Computed values

Task: estimate the PBE result for Ti2NiSi6 [Immm].
Answer: volume per atom 15.4 A^3/atom

Q: What does PET-OMAD-S (machine-learned potential) give for ordered Si0.125Ge0.875 [P3m1] (remark: without LO-TO splitting)?
A: The highest Γ-point phonon frequency is 379 cm^-1.

Task: estimate the HSE06@PBE result for Mg3ZnO4 [Pm-3m] (-1.5% uniaxial strain along [111]).
Answer: calculated minimum direct energy gap 4.868 eV

Task: estimate the SevenNet-0+D3(BJ) (machine-learned potential) result for KSb2NbO6 [P4mm].
Answer: volume per atom 16.3 A^3/atom